| Formula | Case | Theory | Remark | Result |
|---|---|---|---|---|
| substitutional chlorine impurity (Cl_O) in low-density (5.24 g cm⁻³) amorphous InGaZnO4 | Fermi energy set to the CBM, with respect to ½Cl2 and ½O2 | r2SCAN | a learned potential made the glass; not checked against measurements | standard deviation of the defect formation energy across sites (q = +1) 0.36 eV |
| H at an interstitial site in amorphous In-Ga-Zn oxide (In:Ga:Zn = 10:1:1 at. ratio) | Fermi level at the conduction band edge, relative to ½H2 | HISS | a learned potential made the glass; not checked against measurements; some of its traps are shallow in r2SCAN, and may ionise in a larger cell | standard deviation of the defect formation energy across sites (q = -1) 0.56 eV |
| V_O in a-In-Ga-Zn-O (In:Ga:Zn = 1:2:1) | Fermi level at the conduction band edge, relative to ½O2 | r2SCAN | a learned potential made the glass; not checked against measurements | standard deviation of the defect formation energy across sites (q = +2) 0.74 eV; standard deviation of the defect formation energy across sites (q = 0) 0.28 eV |
| interstitial Cl in amorphous Ga-Zn oxide (Ga:Zn = 1:5) | Fermi level at the conduction band minimum, against ½Cl2 | HISS | a learned potential made the glass; not checked against measurements | standard deviation of the defect formation energy across sites (q = -1) 0.37 eV |
| interstitial H in amorphous In-Zn oxide (In:Zn = 5:1) | Fermi level at the conduction band minimum, against ½H2 | HISS | a learned potential made the glass; not checked against measurements; some of its traps are shallow in r2SCAN, and may ionise in a larger cell | standard deviation of the defect formation energy across sites (q = -1) 0.51 eV |
| O at an interstitial site in amorphous In-Ga-Zn oxide (In:Ga:Zn = 1:3:6 at. ratio) | Fermi level at the conduction band edge, relative to ½O2 | DD-PBE0 | a learned potential made the glass; not checked against measurements, and a related check on crystals missed | standard deviation of the defect formation energy across sites (q = 0) 0.25 eV; standard deviation of the defect formation energy across sites (q = -2) 0.32 eV |
| an O vacancy in amorphous In-Ga-Zn oxide (In:Ga:Zn = 2:1:1) | Fermi level at the conduction band minimum, against ½O2 | HSE06 | a learned potential made the glass; not checked against measurements | standard deviation of the defect formation energy across sites (q = +2) 0.71 eV |
| N_O defect in a-In-Ga-O (In/Ga = 3/1) | Fermi energy set to the CBM, with respect to ½N2 and ½O2 | r2SCAN | a learned potential made the glass; not checked against measurements, and a related check on crystals missed; a single hole may be bound too weakly | standard deviation of the defect formation energy across sites (q = 0) 0.17 eV |
| F_O defect in a-In-Ga-O (In/Ga = 2/1) | Fermi energy set to the CBM, with respect to ½F2 and ½O2 | HISS | a learned potential made the glass; not checked against measurements; some of its traps are shallow in r2SCAN, and may ionise in a larger cell | standard deviation of the defect formation energy across sites (q = -1) 0.62 eV |
| F at an interstitial site in amorphous In-Ga-Zn oxide (In:Ga:Zn = 5:1:6 at. ratio) | Fermi level at the conduction band edge, relative to ½F2 | HSE06 | a learned potential made the glass; not checked against measurements | standard deviation of the defect formation energy across sites (q = -1) 0.27 eV |
| V_O in a-In-Ga-Zn-O (In:Ga:Zn = 3:1:2) | Fermi level at the conduction band edge, relative to ½O2 | HSE06 (relaxed in HSE06) | a learned potential made the glass; not checked against measurements; some of its traps are shallow in r2SCAN, and may ionise in a larger cell | standard deviation of the defect formation energy across sites (q = 0) 0.38 eV |
| F_O defect in a-In-Ga-Zn-O with a cation ratio of In:Ga:Zn = 4:2:3 | Fermi energy set to the CBM, with respect to ½F2 and ½O2 | HSE06 | a learned potential made the glass; not checked against measurements | standard deviation of the defect formation energy across sites (q = +1) 0.31 eV |
| O vacancy with two H inside, in amorphous InZnO (cation ratio In:Zn = 1:2) | Fermi energy set to the CBM, with respect to ½O2 and ½H2 | r2SCAN | a learned potential made the glass; not checked against measurements | standard deviation of the defect formation energy across sites (q = +2) 0.29 eV; standard deviation of the defect formation energy across sites (q = 0) 0.54 eV |
| an O vacancy in amorphous In-Ga-Zn oxide (In:Ga:Zn = 1:1:2) | Fermi level at the conduction band minimum, against ½O2 | r2SCAN | a learned potential made the glass; not checked against measurements | standard deviation of the defect formation energy across sites (q = +2) 0.52 eV |
| amorphous indium zinc oxide (In:Zn = 2:1 in atomic ratio) with interstitial fluorine | Fermi level at the conduction band edge, relative to ½F2 | HSE06 (relaxed in HSE06) | a learned potential made the glass; not checked against measurements | standard deviation of the defect formation energy across sites (q = -1) 0.28 eV |
| F_O defect in a-In-Ga-Zn-O with a cation ratio of In:Ga:Zn = 2:2:1 | Fermi energy set to the CBM, with respect to ½F2 and ½O2 | DD-PBE0 | a learned potential made the glass; not checked against measurements; some sites trap no further electrons; some of its traps are shallow in r2SCAN, and may ionise in a larger cell | standard deviation of the defect formation energy across sites (q = -1) 0.44 eV |
| an O vacancy in amorphous Ga2O3 | Fermi level at the conduction band minimum, against ½O2 | HSE06 (relaxed in HSE06) | a learned potential made the glass; not checked against measurements | standard deviation of the defect formation energy across sites (q = +2) 0.75 eV; standard deviation of the defect formation energy across sites (q = 0) 0.36 eV |
| amorphous gallium zinc oxide (Ga:Zn = 2:1 in atomic ratio) with interstitial hydrogen | Fermi level at the conduction band edge, relative to ½H2 | HISS | a learned potential made the glass; not checked against measurements | standard deviation of the defect formation energy across sites (q = +1) 0.28 eV; standard deviation of the defect formation energy across sites (q = -1) 0.41 eV; std. dev. of ΔEf among defect sites (charge state -1, only hydride sites kept at -1) 0.38 eV |
| amorphous indium gallium oxide (In:Ga = 1:2 in atomic ratio) with interstitial hydrogen | Fermi level at the conduction band edge, relative to ½H2 | r2SCAN | a learned potential made the glass; not checked against measurements | standard deviation of the defect formation energy across sites (q = +1) 0.26 eV; std. dev. of ΔEf among defect sites (charge state -1, only hydride sites kept at -1) 0.30 eV |
| H at an interstitial site in amorphous In-Ga-Zn oxide (In:Ga:Zn = 3:1:1 at. ratio) | Fermi level at the conduction band edge, relative to ½H2 | HSE06 (relaxed in HSE06) | a learned potential made the glass; not checked against measurements | standard deviation of the defect formation energy across sites (q = +1) 0.22 eV; std. dev. of ΔEf among defect sites (charge state -1, only hydride sites kept at -1) 0.25 eV |
| F at an interstitial site in amorphous In-Ga-Zn oxide (In:Ga:Zn = 1:4:1 at. ratio) | Fermi level at the conduction band edge, relative to ½F2 | r2SCAN | a learned potential made the glass; not checked against measurements | standard deviation of the defect formation energy across sites (q = -1) 0.30 eV |
| Cl_O defect in a-In-Ga-Zn-O with a cation ratio of In:Ga:Zn = 4:1:1 | Fermi energy set to the CBM, with respect to ½Cl2 and ½O2 | DD-PBE0 | a learned potential made the glass; not checked against measurements; some sites trap no further electrons | standard deviation of the defect formation energy across sites (q = +1) 0.45 eV |
| O-site N dopant in a-In2O3 | Fermi energy set to the CBM, with respect to ½N2 and ½O2 | HSE06 (relaxed in HSE06) | a learned potential made the glass; not checked against measurements, and a related check on crystals missed | standard deviation of the defect formation energy across sites (q = +1) 0.45 eV; standard deviation of the defect formation energy across sites (q = 0) 0.27 eV; standard deviation of the defect formation energy across sites (q = -1) 0.25 eV |
| H at an interstitial site in amorphous In-Ga-Zn oxide (In:Ga:Zn = 2:1:2 at. ratio) | Fermi level at the conduction band edge, relative to ½H2 | r2SCAN | a learned potential made the glass; not checked against measurements | standard deviation of the defect formation energy across sites (q = +1) 0.21 eV; std. dev. of ΔEf among defect sites (charge state -1, only hydride sites kept at -1) 0.28 eV |